Relaxed structures from a DFT study of the reaction O-H* + Ta(NMe2)5 → O-Ta(NMe2)4* + HNMe2 (first ligand exchange) on hydroxylated wurtzite ZnO(0001), with 5.6 bridging OH per nm²

They can include metastable forms and reference structures, such as a clean host or a free molecule. Learned potentials proposed many of the starting structures, and made any amorphous part.

A slab (C10H42N5O54TaZn48), relaxed in r2SCAN+rVV10 with the first 54 atoms held:
160
Lattice="11.174 0 0 -5.587 9.677 0 0 0 30" pbc="T T F"
H 0.863 1.576 6
H 6.45 1.576 6
H 0.863 4.802 6
H 6.45 4.801 6
H 0.863 8.027 6
H 6.45 8.027 6
O 0.86 1.577 6.964
O 6.447 1.577 6.964
O 3.672 3.197 6.997
O 9.259 3.197 6.997
O 0.86 4.803 6.964
O 6.447 4.803 6.964
O -1.915 6.423 6.997
O 3.672 6.423 6.997
O 0.86 8.028 6.964
O 6.447 8.029 6.964
O -1.915 9.648 6.997
O 3.672 9.649 6.997
Zn 4.475 1.585 7.592
Zn 10.062 1.585 7.592
Zn 1.898 3.19 7.625
Zn 7.486 3.19 7.625
Zn -1.112 4.81 7.592
Zn 4.475 4.81 7.592
Zn -3.689 6.416 7.625
Zn 1.899 6.416 7.625
Zn -1.112 8.036 7.592
Zn 4.475 8.036 7.592
Zn -3.689 9.642 7.625
Zn 1.898 9.642 7.625
O 4.606 1.587 9.586
O 10.193 1.587 9.586
O 1.751 3.179 9.559
O 7.339 3.179 9.559
O -0.981 4.812 9.586
O 4.606 4.812 9.586
O 1.752 6.405 9.559
O 7.339 6.405 9.559
O -0.981 8.038 9.586
O 4.606 8.038 9.586
O -3.836 9.63 9.559
O 1.751 9.63 9.559
Zn 3.638 3.2 10.166
Zn 9.225 3.2 10.166
Zn -1.949 6.425 10.166
Zn 3.638 6.425 10.166
Zn -1.949 9.651 10.166
Zn 3.638 9.651 10.166
Zn 0.864 1.565 10.272
Zn 6.451 1.565 10.272
Zn 0.864 4.791 10.272
Zn 6.451 4.79 10.272
Zn 0.864 8.016 10.272
Zn 6.451 8.016 10.272
O 3.623 3.193 12.111
O 9.247 3.229 12.141
O 3.563 6.403 12.136
O 3.622 9.613 12.141
O -1.967 9.665 12.137
O 0.889 1.556 12.197
O 6.465 1.589 12.223
O 0.855 4.793 12.227
O 6.477 4.783 12.224
O -2.008 6.399 12.154
O 6.435 8.023 12.248
O 0.863 8.065 12.223
Zn 10.162 1.576 12.68
Zn 4.559 4.801 12.705
Zn -1.051 8.023 12.701
Zn 4.562 1.608 12.773
Zn -1.013 4.839 12.848
Zn 4.53 7.982 12.777
Zn 1.808 3.171 12.872
Zn 7.43 3.174 12.886
Zn 1.732 6.422 12.895
Zn 7.345 6.407 12.929
Zn -3.784 9.644 12.896
Zn 1.806 9.671 12.898
O 10.164 1.54 14.6
O 4.6 4.824 14.629
O -1.095 8.002 14.634
O 4.556 1.647 14.714
O 4.454 7.858 14.747
O 1.857 3.082 14.798
O -0.98 4.914 14.829
O 7.439 0.051 14.898
O 7.548 3.146 14.863
O 7.23 6.395 14.949
O 1.599 6.49 14.871
O -3.744 9.631 14.882
Zn 3.741 0 15.319
Zn 3.497 6.264 15.344
Zn 3.747 9.612 15.324
Zn -1.731 3.184 15.354
Zn 6.385 4.648 15.372
Zn -2.023 6.447 15.418
Zn 6.309 8.1 15.435
Zn 0.725 8.167 15.359
Zn 0.76 1.549 15.514
Zn 3.711 3.285 15.518
Zn 6.342 1.618 15.563
Zn 0.927 4.662 15.588
O 5.323 9.568 16.621
O -0.091 3.093 16.669
O 5.565 3.223 16.694
O 2.787 4.856 16.685
O -0.225 9.478 16.687
H -1.486 7.988 17.1
O -2.112 7.256 17.247
H 0.005 6.431 17.418
H 5.266 7.179 17.439
H -0.174 3.043 17.625
H 2.852 4.936 17.641
H 6.605 6.001 17.593
H 5.275 9.476 17.578
H 3.069 1.225 17.669
H 5.604 3.304 17.652
H -0.256 9.435 17.651
H 1.738 0.045 17.815
H 8.443 3.898 17.833
H -1.26 4.864 18.057
H 1.383 7.303 18.127
C 5.933 6.654 18.159
C 2.45 0.639 18.383
C 0.543 6.618 18.351
C -2.081 4.395 18.592
H 1.008 5.662 18.657
H 5.256 6.006 18.744
H 1.894 1.39 18.973
N 6.686 7.561 18.974
H 4.937 1.101 19.132
H -1.671 3.575 19.212
N -2.315 9.464 19.2
H 4.968 8.791 19.257
H 6.606 4.167 19.378
N -2.809 5.351 19.364
N -0.329 7.133 19.376
Ta -2.421 7.394 19.358
C 5.807 8.331 19.817
C 4.286 0.583 19.861
C 7.282 4.711 20.064
H -4.828 9.135 20.319
H 1.341 7.981 20.364
H 3.841 1.377 20.481
H -0.668 9.648 20.502
H 6.689 5.441 20.616
C 0.49 7.31 20.565
H 5.325 7.713 20.595
H 7.655 3.961 20.779
H 0.922 6.354 20.907
N -2.49 7.499 21.375
H -0.086 7.73 21.385
H -3.107 9.497 21.59
H -1.828 5.523 21.655
C -2.156 6.379 22.241
C -2.815 8.646 22.2
H -1.959 8.946 22.826
H -3.021 6.082 22.851
H -1.351 6.649 22.94
H -3.641 8.41 22.886

A slab (C10H42N5O54TaZn48), relaxed in r2SCAN+rVV10 with the first 54 atoms held:
160
Lattice="11.174 0 0 -5.587 9.677 0 0 0 30" pbc="T T F"
H 0.863 1.576 6
H 6.45 1.576 6
H 0.863 4.802 6
H 6.45 4.801 6
H 0.863 8.027 6
H 6.45 8.027 6
O 0.86 1.577 6.964
O 6.447 1.577 6.964
O 3.672 3.197 6.997
O 9.259 3.197 6.997
O 0.86 4.803 6.964
O 6.447 4.803 6.964
O -1.915 6.423 6.997
O 3.672 6.423 6.997
O 0.86 8.028 6.964
O 6.447 8.029 6.964
O -1.915 9.648 6.997
O 3.672 9.649 6.997
Zn 4.475 1.585 7.592
Zn 10.062 1.585 7.592
Zn 1.898 3.19 7.625
Zn 7.486 3.19 7.625
Zn -1.112 4.81 7.592
Zn 4.475 4.81 7.592
Zn -3.689 6.416 7.625
Zn 1.899 6.416 7.625
Zn -1.112 8.036 7.592
Zn 4.475 8.036 7.592
Zn -3.689 9.642 7.625
Zn 1.898 9.642 7.625
O 4.606 1.587 9.586
O 10.193 1.587 9.586
O 1.751 3.179 9.559
O 7.339 3.179 9.559
O -0.981 4.812 9.586
O 4.606 4.812 9.586
O 1.752 6.405 9.559
O 7.339 6.405 9.559
O -0.981 8.038 9.586
O 4.606 8.038 9.586
O -3.836 9.63 9.559
O 1.751 9.63 9.559
Zn 3.638 3.2 10.166
Zn 9.225 3.2 10.166
Zn -1.949 6.425 10.166
Zn 3.638 6.425 10.166
Zn -1.949 9.651 10.166
Zn 3.638 9.651 10.166
Zn 0.864 1.565 10.272
Zn 6.451 1.565 10.272
Zn 0.864 4.791 10.272
Zn 6.451 4.79 10.272
Zn 0.864 8.016 10.272
Zn 6.451 8.016 10.272
O 3.621 3.199 12.107
O 9.246 3.227 12.144
O 3.561 6.409 12.137
O 3.628 9.611 12.143
O -1.962 9.659 12.135
O 0.889 1.559 12.197
O 6.471 1.585 12.218
O 0.853 4.795 12.226
O 6.476 4.784 12.226
O -2.01 6.398 12.155
O 0.859 8.065 12.224
O 6.437 8.019 12.25
Zn 10.162 1.576 12.681
Zn 4.556 4.806 12.704
Zn -1.053 8.016 12.714
Zn 4.565 1.611 12.751
Zn -1.015 4.839 12.85
Zn 4.533 7.981 12.785
Zn 1.808 3.175 12.871
Zn 7.425 3.17 12.888
Zn 1.729 6.424 12.895
Zn 7.348 6.404 12.938
Zn -3.782 9.644 12.886
Zn 1.81 9.668 12.898
O 10.172 1.536 14.605
O 4.588 4.843 14.627
O 4.557 1.668 14.682
O -1.101 7.987 14.652
O 1.86 3.094 14.797
O -0.985 4.907 14.829
O 4.467 7.858 14.762
O 7.455 0.041 14.892
O 7.533 3.136 14.863
O 1.592 6.498 14.872
O -3.729 9.636 14.868
O 7.231 6.39 14.963
Zn 3.761 0.012 15.291
Zn -1.736 3.179 15.342
Zn 3.764 9.609 15.325
Zn 6.375 4.649 15.367
Zn 3.486 6.274 15.353
Zn 6.332 8.098 15.429
Zn 0.72 8.177 15.358
Zn 0.775 1.551 15.51
Zn 3.709 3.295 15.506
Zn -2.015 6.436 15.465
Zn 6.33 1.613 15.568
Zn 0.92 4.668 15.593
O -0.197 9.583 16.64
O 5.385 9.557 16.623
O -0.073 3.088 16.667
O 5.521 3.245 16.681
O 2.761 4.886 16.701
O -2.165 7.148 17.307
H -1.583 7.918 17.251
H 8.105 3.942 17.406
H -0.155 3.057 17.623
H 5.537 3.33 17.639
H -0.403 9.535 17.586
H 5.36 9.509 17.583
H 2.804 4.97 17.658
H -3.383 9.519 17.651
H -1.537 4.789 17.751
H 3.431 1.123 17.855
H 0.785 6.489 17.924
H 5.1 7.39 17.862
H 6.167 5.97 17.974
C -2.379 4.279 18.215
C 2.806 0.381 18.388
C 5.675 6.752 18.557
H 0.411 8.101 18.564
H 9.163 3.351 18.686
C 0.597 7.068 18.854
H 2.111 0.971 19.009
N 8.152 5.129 19.167
H 4.928 6.27 19.213
N -1.994 9.136 19.178
H 6.401 3.933 19.272
N 6.652 7.512 19.302
H 5.534 9.331 19.334
H 1.537 7.047 19.428
H 0.276 4.569 19.544
Ta -2.49 7.103 19.477
N -0.502 6.534 19.614
H 4.969 0.987 19.693
C 7.168 4.398 19.919
C 6.01 8.598 20.008
C 4.372 0.186 20.161
C -0.095 5.312 20.272
H 7.628 3.574 20.488
H 6.647 5.043 20.624
H -4.442 9.142 20.619
H 5.203 8.24 20.668
H -0.525 9.197 20.679
H -0.929 4.866 20.813
H 3.737 0.669 20.924
H 0.728 5.486 20.983
N -2.587 7.133 21.505
H 6.512 6.809 21.697
H -0.529 7.385 21.866
C -3.781 6.961 22.314
C -1.463 7.298 22.413
H 7.5 6.093 22.981
H -3.958 7.836 22.957
H -1.59 8.196 23.036
H -1.386 6.443 23.1

A slab (C10H42N5O54TaZn48), relaxed in r2SCAN+rVV10 with the first 54 atoms held:
160
Lattice="11.174 0 0 -5.587 9.677 0 0 0 30" pbc="T T F"
H 0.863 1.576 6
H 6.45 1.576 6
H 0.863 4.802 6
H 6.45 4.801 6
H 0.863 8.027 6
H 6.45 8.027 6
O 0.86 1.577 6.964
O 6.447 1.577 6.964
O 3.672 3.197 6.997
O 9.259 3.197 6.997
O 0.86 4.803 6.964
O 6.447 4.803 6.964
O -1.915 6.423 6.997
O 3.672 6.423 6.997
O 0.86 8.028 6.964
O 6.447 8.029 6.964
O -1.915 9.648 6.997
O 3.672 9.649 6.997
Zn 4.475 1.585 7.592
Zn 10.062 1.585 7.592
Zn 1.898 3.19 7.625
Zn 7.486 3.19 7.625
Zn -1.112 4.81 7.592
Zn 4.475 4.81 7.592
Zn -3.689 6.416 7.625
Zn 1.899 6.416 7.625
Zn -1.112 8.036 7.592
Zn 4.475 8.036 7.592
Zn -3.689 9.642 7.625
Zn 1.898 9.642 7.625
O 4.606 1.587 9.586
O 10.193 1.587 9.586
O 1.751 3.179 9.559
O 7.339 3.179 9.559
O -0.981 4.812 9.586
O 4.606 4.812 9.586
O 1.752 6.405 9.559
O 7.339 6.405 9.559
O -0.981 8.038 9.586
O 4.606 8.038 9.586
O -3.836 9.63 9.559
O 1.751 9.63 9.559
Zn 3.638 3.2 10.166
Zn 9.225 3.2 10.166
Zn -1.949 6.425 10.166
Zn 3.638 6.425 10.166
Zn -1.949 9.651 10.166
Zn 3.638 9.651 10.166
Zn 0.864 1.565 10.272
Zn 6.451 1.565 10.272
Zn 0.864 4.791 10.272
Zn 6.451 4.79 10.272
Zn 0.864 8.016 10.272
Zn 6.451 8.016 10.272
O 3.623 3.193 12.111
O 9.247 3.229 12.141
O 3.563 6.403 12.136
O 3.623 9.613 12.142
O -1.966 9.665 12.137
O 0.889 1.556 12.197
O 6.466 1.589 12.223
O 0.856 4.793 12.227
O 6.478 4.783 12.224
O -2.008 6.399 12.154
O 6.436 8.023 12.248
O 0.864 8.064 12.223
Zn 10.162 1.577 12.678
Zn 4.559 4.802 12.704
Zn -1.051 8.023 12.702
Zn 4.562 1.608 12.771
Zn -1.013 4.839 12.848
Zn 4.53 7.982 12.777
Zn 1.808 3.171 12.872
Zn 7.43 3.174 12.886
Zn 1.732 6.421 12.895
Zn 7.346 6.406 12.93
Zn -3.784 9.644 12.895
Zn 1.806 9.671 12.898
O 10.165 1.541 14.598
O 4.601 4.824 14.628
O -1.095 8.001 14.634
O 4.557 1.647 14.712
O 4.455 7.858 14.748
O 1.857 3.082 14.798
O -0.979 4.914 14.829
O 7.44 0.05 14.898
O 7.548 3.145 14.863
O 7.232 6.395 14.95
O 1.6 6.49 14.872
O -3.744 9.631 14.881
Zn 3.742 0 15.317
Zn 3.498 6.264 15.344
Zn 3.748 9.613 15.322
Zn -1.73 3.184 15.354
Zn 6.386 4.647 15.372
Zn -2.021 6.446 15.422
Zn 6.31 8.1 15.434
Zn 0.725 8.167 15.36
Zn 0.76 1.549 15.515
Zn 3.712 3.285 15.517
Zn 6.342 1.618 15.562
Zn 0.928 4.661 15.589
O 5.325 9.572 16.62
O -0.09 3.092 16.669
O 5.565 3.222 16.692
O 2.789 4.855 16.685
O -0.226 9.48 16.686
H -1.488 7.988 17.104
O -2.107 7.251 17.251
H 0.017 6.428 17.435
H 5.258 7.191 17.436
H -0.177 3.039 17.624
H 2.859 4.933 17.641
H 6.574 5.99 17.603
H 5.276 9.482 17.576
H 3.07 1.218 17.677
H 5.604 3.301 17.651
H -0.256 9.444 17.65
H 1.734 0.046 17.825
H 8.446 3.885 17.828
H -1.264 4.862 18.057
H 1.357 7.361 18.137
C 5.911 6.658 18.163
C 2.451 0.635 18.392
C 0.55 6.638 18.366
C -2.086 4.388 18.588
H 1.061 5.707 18.672
H 5.218 6.026 18.748
H 1.901 1.387 18.986
N 6.677 7.557 18.976
H 4.937 1.089 19.136
H -1.673 3.573 19.213
N -2.317 9.452 19.205
H 4.973 8.808 19.259
H 6.59 4.156 19.351
N -2.825 5.341 19.354
N -0.338 7.117 19.395
Ta -2.431 7.381 19.361
C 5.805 8.337 19.819
C 4.291 0.565 19.865
C 7.261 4.698 20.044
H -4.821 9.133 20.322
H 1.325 7.952 20.404
H 3.851 1.354 20.495
H -0.66 9.624 20.496
H 6.664 5.427 20.592
C 0.47 7.282 20.593
H 5.315 7.723 20.596
H 7.629 3.947 20.76
H 0.897 6.323 20.932
N -2.51 7.481 21.378
H -0.112 7.7 21.411
H -3.108 9.484 21.595
H -1.873 5.497 21.657
C -2.194 6.355 22.243
C -2.825 8.63 22.204
H -3.065 6.067 22.849
H -1.967 8.921 22.831
H -1.389 6.613 22.946
H -3.653 8.4 22.889

A slab (C10H42N5O54TaZn48), relaxed in r2SCAN+rVV10 with the first 54 atoms held:
160
Lattice="11.174 0 0 -5.587 9.677 0 0 0 30" pbc="T T F"
H 0.863 1.576 6
H 6.45 1.576 6
H 0.863 4.802 6
H 6.45 4.802 6
H 0.863 8.027 6
H 6.45 8.027 6
O 0.86 1.577 6.964
O 6.447 1.577 6.964
O 3.672 3.197 6.997
O 9.259 3.197 6.997
O 0.86 4.803 6.964
O 6.447 4.803 6.964
O -1.915 6.423 6.997
O 3.672 6.423 6.997
O 0.86 8.028 6.964
O 6.447 8.029 6.964
O -1.915 9.648 6.997
O 3.672 9.648 6.997
Zn 4.475 1.585 7.592
Zn 10.062 1.585 7.592
Zn 1.898 3.19 7.626
Zn 7.486 3.19 7.626
Zn -1.112 4.81 7.592
Zn 4.475 4.81 7.592
Zn -3.688 6.416 7.626
Zn 1.898 6.416 7.626
Zn -1.112 8.036 7.592
Zn 4.475 8.036 7.592
Zn -3.688 9.642 7.626
Zn 1.898 9.642 7.626
O 4.606 1.587 9.586
O 10.193 1.587 9.586
O 1.752 3.179 9.559
O 7.339 3.179 9.559
O -0.981 4.812 9.586
O 4.606 4.812 9.586
O 1.752 6.405 9.559
O 7.339 6.405 9.559
O -0.981 8.038 9.586
O 4.606 8.038 9.586
O -3.836 9.63 9.559
O 1.752 9.63 9.559
Zn 3.638 3.2 10.166
Zn 9.225 3.2 10.166
Zn -1.949 6.425 10.166
Zn 3.638 6.425 10.166
Zn -1.949 9.651 10.166
Zn 3.638 9.651 10.166
Zn 0.864 1.565 10.272
Zn 6.451 1.565 10.272
Zn 0.864 4.791 10.272
Zn 6.451 4.79 10.272
Zn 0.864 8.016 10.272
Zn 6.451 8.016 10.272
O 3.608 3.179 12.123
O 9.174 3.207 12.13
O -2.017 6.412 12.12
O 3.573 6.419 12.135
O -1.995 9.631 12.131
O 3.608 9.652 12.122
O 0.888 1.552 12.221
O 6.477 1.599 12.22
O 0.887 4.794 12.246
O 6.46 4.8 12.227
O 0.881 8.041 12.239
O 6.465 8.024 12.229
Zn 4.569 1.562 12.694
Zn 10.149 1.598 12.687
Zn -1.042 4.82 12.703
Zn 4.553 4.807 12.696
Zn -1.045 8.01 12.697
Zn 4.556 8.029 12.697
Zn 1.804 3.153 12.9
Zn 1.773 6.424 12.945
Zn 1.801 9.674 12.906
Zn 7.372 3.205 12.969
Zn 7.357 6.409 12.958
Zn -3.797 9.623 12.963
O 4.564 1.521 14.62
O 10.139 1.637 14.611
O 4.481 4.794 14.62
O -1.036 4.86 14.636
O -1.056 7.947 14.626
O 4.494 8.033 14.625
O 7.43 0.049 14.898
O 1.842 3.105 14.904
O 7.326 6.408 14.943
O 7.395 3.226 14.965
O 1.725 6.437 14.999
O -3.768 9.614 14.959
Zn 9.323 0.013 15.317
Zn 3.746 3.139 15.321
Zn 9.304 3.233 15.35
Zn 3.68 6.415 15.349
Zn -1.847 9.591 15.341
Zn 0.766 4.687 15.368
Zn -1.958 6.417 15.415
Zn 0.729 8.15 15.418
Zn 0.696 1.547 15.562
Zn 6.293 1.598 15.593
Zn 6.23 4.807 15.599
Zn 6.245 8.024 15.564
O 10.856 0.032 16.68
O 5.29 3.137 16.693
O -0.264 3.325 16.682
O 5.215 6.38 16.704
O -0.223 9.501 16.659
H -0.893 5.258 17.155
O -1.041 6.218 17.209
H 1.344 6.094 17.279
H -2.311 8.301 17.349
H -4.038 7.874 17.508
H 10.745 0.04 17.635
H 5.177 3.105 17.647
H -0.296 3.366 17.646
H -0.318 9.156 17.567
H 2.011 4.497 17.738
H 5.101 6.361 17.659
H 7.999 3.59 17.753
H 7.537 5.277 18.105
C 1.762 5.515 18.103
C -3.143 8.237 18.053
H 2.734 5.975 18.362
H -3.39 9.263 18.378
C 7.879 4.344 18.559
H 1.462 9.498 18.768
H 1.824 7.769 18.916
H 9.688 2.523 19.038
N -2.824 7.363 19.135
H 7.069 3.958 19.205
N 0.858 5.491 19.222
N -2.065 4.548 19.28
H 4.909 0.68 19.36
Ta -1.039 6.367 19.391
N -0.154 8.292 19.432
C 1.268 8.589 19.361
H 6.317 6.973 19.562
C -1.61 3.291 19.826
C -0.815 9.463 19.993
H 1.965 3.906 20.082
C -3.927 7.297 20.063
H -1.88 9.283 20.121
H -0.655 3.406 20.34
C 1.563 4.898 20.347
H 1.696 8.783 20.36
H 8.846 2.859 20.542
H -4.143 8.281 20.514
H 2.425 5.514 20.655
H -3.725 6.595 20.869
H 5.194 0.04 20.978
H 0.909 4.779 21.209
N -1.082 6.213 21.397
H -2.634 4.816 21.625
H 0.486 7.591 21.688
C -1.9 5.347 22.225
C -0.214 6.994 22.267
H -1.286 4.608 22.762
H 0.364 6.337 22.932
H -0.802 7.664 22.909
H -2.428 5.935 22.989

A slab (C8H35N4O54TaZn48), relaxed in r2SCAN+rVV10 with the first 54 atoms held:
150
Lattice="11.174 0 0 -5.587 9.677 0 0 0 30" pbc="T T F"
H 0.863 1.576 6
H 6.45 1.576 6
H 0.863 4.802 6
H 6.45 4.801 6
H 0.863 8.027 6
H 6.45 8.027 6
O 0.86 1.577 6.964
O 6.447 1.577 6.964
O 3.672 3.197 6.997
O 9.259 3.197 6.997
O 0.86 4.803 6.964
O 6.447 4.803 6.964
O -1.915 6.423 6.997
O 3.672 6.423 6.997
O 0.86 8.028 6.964
O 6.447 8.029 6.964
O -1.915 9.648 6.997
O 3.672 9.649 6.997
Zn 4.475 1.585 7.592
Zn 10.062 1.585 7.592
Zn 1.898 3.19 7.625
Zn 7.486 3.19 7.625
Zn -1.112 4.81 7.592
Zn 4.475 4.81 7.592
Zn -3.689 6.416 7.625
Zn 1.899 6.416 7.625
Zn -1.112 8.036 7.592
Zn 4.475 8.036 7.592
Zn -3.689 9.642 7.625
Zn 1.898 9.642 7.625
O 4.606 1.587 9.586
O 10.193 1.587 9.586
O 1.751 3.179 9.559
O 7.339 3.179 9.559
O -0.981 4.812 9.586
O 4.606 4.812 9.586
O 1.752 6.405 9.559
O 7.339 6.405 9.559
O -0.981 8.038 9.586
O 4.606 8.038 9.586
O -3.836 9.63 9.559
O 1.751 9.63 9.559
Zn 3.638 3.2 10.166
Zn 9.225 3.2 10.166
Zn -1.949 6.425 10.166
Zn 3.638 6.425 10.166
Zn -1.949 9.651 10.166
Zn 3.638 9.651 10.166
Zn 0.864 1.565 10.272
Zn 6.451 1.565 10.272
Zn 0.864 4.791 10.272
Zn 6.451 4.79 10.272
Zn 0.864 8.016 10.272
Zn 6.451 8.016 10.272
O 3.605 3.161 12.14
O 9.2 3.219 12.123
O 3.575 6.413 12.138
O -1.999 6.455 12.125
O -1.968 9.617 12.125
O 3.584 9.669 12.141
O 0.872 1.558 12.23
O 6.477 1.597 12.24
O 0.905 4.779 12.238
O 6.448 4.808 12.215
O 0.903 8.03 12.238
O 6.421 8.007 12.204
Zn 4.564 1.546 12.724
Zn 10.133 1.6 12.714
Zn -1.024 4.846 12.672
Zn 4.544 4.801 12.702
Zn 4.526 8.036 12.715
Zn -1 8.025 12.772
Zn 1.801 3.153 12.921
Zn 7.394 3.229 12.907
Zn 7.357 6.42 12.918
Zn -3.793 9.589 12.861
Zn 1.775 6.412 12.966
Zn 1.778 9.651 12.957
O 4.482 4.766 14.633
O -1.009 4.929 14.588
O 4.439 8.06 14.645
O 4.565 1.478 14.668
O 10.121 1.674 14.662
O -0.938 8.017 14.703
O -3.804 9.522 14.814
O 7.453 3.315 14.898
O 7.329 6.432 14.878
O 7.361 0.068 14.975
O 1.819 3.057 14.968
O 1.754 6.353 14.986
Zn 3.754 3.115 15.343
Zn 9.29 0.035 15.356
Zn 0.76 1.413 15.38
Zn 6.371 1.737 15.396
Zn -1.821 3.328 15.353
Zn 0.759 4.694 15.405
Zn 3.684 6.404 15.351
Zn -1.962 6.474 15.351
Zn -1.934 9.578 15.408
Zn 6.258 4.856 15.564
Zn 6.238 8.004 15.576
Zn 0.767 8.057 15.653
O 10.936 0.061 16.648
O 5.386 3.13 16.657
O 5.282 6.418 16.657
O -0.458 3.802 16.828
O -1.411 6.327 17.239
O -1.635 9.269 17.251
H -1.026 5.435 17.356
H 2.773 7.16 17.507
H 10.951 0.027 17.609
H 5.319 3.044 17.613
H -0.179 3.236 17.553
H 5.248 6.428 17.618
N 0.88 8.135 17.649
H 2.459 9.586 17.63
H 6.391 0.561 17.757
H 1.384 6.094 17.85
C 1.811 7.081 18.051
C 1.456 9.414 18.064
Ta -1.357 7.96 18.535
H 4.405 1.33 18.595
H 7.803 5.426 18.577
N -3.335 7.501 18.87
H 5.907 8.321 19.048
H -3.932 9.504 18.964
H 2.057 7.131 19.115
H 6.284 6.112 19.183
C 7.382 6.185 19.244
H 1.568 9.471 19.156
H -1.418 4.889 19.305
C -4.226 8.528 19.358
C 4.339 1.165 19.669
H 0.296 4.709 19.728
N -1.31 9.421 19.949
H 3.44 1.68 20.044
C -0.645 5.231 19.991
N -0.485 6.669 19.963
H 5.202 1.637 20.169
H 7.644 5.909 20.28
H -4.244 8.601 20.457
H 1.402 6.425 20.899
H 0.748 8.073 20.933
H -0.92 4.877 20.997
C 0.477 7.019 20.986
C -1.565 9.23 21.366
H -1.744 8.18 21.586
H 3.138 0.128 21.672
H 0.088 6.819 21.998
H -0.729 9.582 21.988

A slab (C8H35N4O54TaZn48), relaxed in r2SCAN+rVV10 with the first 54 atoms held:
150
Lattice="11.174 0 0 -5.587 9.677 0 0 0 30" pbc="T T F"
H 0.863 1.576 6
H 6.45 1.576 6
H 0.863 4.802 6
H 6.45 4.801 6
H 0.863 8.027 6
H 6.45 8.027 6
O 0.86 1.577 6.964
O 6.447 1.577 6.964
O 3.672 3.197 6.997
O 9.259 3.197 6.997
O 0.86 4.803 6.964
O 6.447 4.803 6.964
O -1.915 6.423 6.997
O 3.672 6.423 6.997
O 0.86 8.028 6.964
O 6.447 8.029 6.964
O -1.915 9.648 6.997
O 3.672 9.649 6.997
Zn 4.475 1.585 7.592
Zn 10.062 1.585 7.592
Zn 1.898 3.19 7.625
Zn 7.486 3.19 7.625
Zn -1.112 4.81 7.592
Zn 4.475 4.81 7.592
Zn -3.689 6.416 7.625
Zn 1.899 6.416 7.625
Zn -1.112 8.036 7.592
Zn 4.475 8.036 7.592
Zn -3.689 9.642 7.625
Zn 1.898 9.642 7.625
O 4.606 1.587 9.586
O 10.193 1.587 9.586
O 1.751 3.179 9.559
O 7.339 3.179 9.559
O -0.981 4.812 9.586
O 4.606 4.812 9.586
O 1.752 6.405 9.559
O 7.339 6.405 9.559
O -0.981 8.038 9.586
O 4.606 8.038 9.586
O -3.836 9.63 9.559
O 1.751 9.63 9.559
Zn 3.638 3.2 10.166
Zn 9.225 3.2 10.166
Zn -1.949 6.425 10.166
Zn 3.638 6.425 10.166
Zn -1.949 9.651 10.166
Zn 3.638 9.651 10.166
Zn 0.864 1.565 10.272
Zn 6.451 1.565 10.272
Zn 0.864 4.791 10.272
Zn 6.451 4.79 10.272
Zn 0.864 8.016 10.272
Zn 6.451 8.016 10.272
O 3.602 3.161 12.139
O 9.197 3.226 12.12
O 3.584 6.415 12.132
O -1.995 6.465 12.125
O -1.967 9.611 12.128
O 3.573 9.671 12.143
O 0.879 1.548 12.234
O 6.473 1.594 12.244
O 0.893 4.77 12.231
O 6.457 4.812 12.214
O 0.907 8.032 12.234
O 6.427 8.013 12.212
Zn 4.558 1.544 12.724
Zn 10.133 1.604 12.696
Zn 4.55 4.799 12.687
Zn -1.032 4.854 12.683
Zn 4.526 8.044 12.705
Zn -0.991 8.027 12.786
Zn 1.796 3.154 12.92
Zn 7.393 3.226 12.905
Zn 1.773 6.403 12.937
Zn 7.368 6.422 12.923
Zn -3.78 9.588 12.887
Zn 1.769 9.649 12.973
O 10.115 1.693 14.635
O 4.498 4.766 14.616
O -1.033 4.954 14.598
O 4.433 8.075 14.64
O 4.542 1.48 14.666
O -0.894 8.028 14.715
O 7.441 3.307 14.895
O 1.769 6.313 14.929
O 7.339 6.441 14.888
O -3.779 9.523 14.859
O 7.342 0.062 15.005
O 1.807 3.063 14.967
Zn 9.275 0.061 15.345
Zn 3.741 3.128 15.332
Zn 3.691 6.399 15.312
Zn 0.748 1.425 15.37
Zn 6.345 1.736 15.393
Zn -1.835 3.339 15.354
Zn 0.731 4.692 15.412
Zn -1.946 6.51 15.392
Zn 6.223 8.006 15.538
Zn -1.895 9.567 15.454
Zn 6.263 4.854 15.552
Zn 0.811 7.995 15.674
O 10.891 0.123 16.633
O 5.364 3.145 16.645
O 5.285 6.422 16.655
O -0.506 3.807 16.829
O -1.392 6.53 17.274
O -1.375 9.279 17.268
H 2.614 6.253 17.362
H -0.228 3.192 17.515
H -1.154 5.617 17.5
H 10.857 0.132 17.594
H 5.27 3.019 17.594
H 5.173 6.411 17.61
N 1.177 7.81 17.644
H 3.189 8.495 17.551
H 7.556 0.098 17.696
H 0.975 5.702 17.786
H -3.625 9.137 17.784
C 1.714 6.486 17.96
C 2.224 8.764 18.015
H 5.887 1.19 18.322
H 6.469 7.913 18.493
Ta -0.958 8.132 18.671
C -3.952 8.688 18.72
H 2.025 6.421 19.007
H 2.385 8.788 19.103
H -4.47 9.465 19.313
C 5.864 1.172 19.411
H -2.071 5.33 19.424
N -2.833 8.137 19.441
H -0.525 4.493 19.691
H 6.869 1.424 19.788
H 5.186 1.975 19.751
N -0.186 9.564 19.878
C -1.173 5.315 20.044
N -0.489 6.59 20.009
H 7.125 6.82 20.563
C -3.297 7.614 20.707
H 1.248 5.709 20.851
H 1.18 7.481 20.928
C 0.577 6.574 20.986
H -1.479 5.049 21.068
H -2.472 7.202 21.282
H -3.781 8.402 21.304
C -0.405 9.609 21.309
H 4.46 0.722 21.566
H -0.801 8.664 21.674
H 6.111 0.149 21.858
H 0.182 6.494 22.013
